Computed values

compound & space group & theory & density of states within about 0.4 eV of the Fermi level [states/eV per atom] & spin polarisation near the Fermi level [%] & largest spin moment on one atom [μB] \\
\hline
MgMnCoPt & P42/mmc & HSE12 & 0.313 & -33.57 & 4.108 \\